Computed values

According to r2SCAN+rVV10, a surface Co atom (bonded to 9 Co, and to Cl and Ge of the adsorbate; 0.1 Å above the adsorbate-free surface's top heavy atom; one of 2 alike) beside reacted GeCl4 (split into Ge (on Co) and 4 × Cl (on Co)) on Co(0001) (clean surface) (at a coverage of 1.19/nm²) (remark: other products may be lower) has a shortest bond length Co-Co of 2.42 Å, a longest bond length Co-Co of 2.52 Å, a bond length Co-Cl (to the adsorbate) of 2.40 Å and a bond length Co-Ge (to the adsorbate) of 2.66 Å.